## CaAs2O6 in #193
DFT (r2SCAN) results
shear modulus of elasticity: 65 GPa
Young's modulus E: 167 GPa

## Sc3GaC in #221
DFT (r2SCAN) results
shear modulus of elasticity: 93.6 GPa
Young's modulus E: 218 GPa

## Na2ZnSnO4 in #10
r2SCAN+rVV10 results
shear modulus of elasticity: 66 GPa
Young's modulus E: 166 GPa

## Y2Bi in #139
r2SCAN+rVV10 results
shear modulus of elasticity: 33 GPa
Young's modulus E: 82 GPa

## Y6Se2S3 in #12
r2SCAN+rVV10 results
shear modulus of elasticity: 43 GPa
Young's modulus E: 109 GPa

## CoGa3 in #136
DFT (r2SCAN) results
shear modulus of elasticity: 71 GPa
Young's modulus E: 176 GPa

## gamma-CaSO4 in #180
DFT (r2SCAN) results
shear modulus of elasticity: 37 GPa
Young's modulus E: 94 GPa
measured: CaSO4 (anhydrite, Cmcm): shear modulus = 34 GPa, Young's modulus = 87 GPa

## Zr3NiO in #63
DFT (r2SCAN) results
shear modulus of elasticity: 76 GPa
Young's modulus E: 196 GPa

## SrCuF4 in #140
DFT (r2SCAN) results
shear modulus of elasticity: 28 GPa
Young's modulus E: 74 GPa

## YTlSn in I41/amd
r2SCAN+rVV10 results
shear modulus of elasticity: 30 GPa
Young's modulus E: 78 GPa

## HgSnS3 in #11
DFT (r2SCAN) results
shear modulus of elasticity: 17 GPa
Young's modulus E: 44 GPa

## HgGeTe in #156
r2SCAN+rVV10 results
shear modulus of elasticity: 13 GPa
Young's modulus E: 34 GPa